Computed values

1. GaAl5N6 in R3, substitutional silicon impurity at the aluminum site (site 3 of 3), on 1 of 20 sublattice sites: r2SCAN calculated widest gap near the Fermi level 4.065 eV, calculated gap between filled and empty levels 0.000 eV
2. tohdite (HAl5O8), neutral oxygen vacancy (site 4 of 4), periodic cell with 28 atoms: rSCAN calculated widest gap near the Fermi level 4.406 eV, calculated gap between filled and empty levels 4.406 eV